Calculated properties

[RS-DDH] InWN3 (space group Pmc21): calculated bandgap = 1.43 eV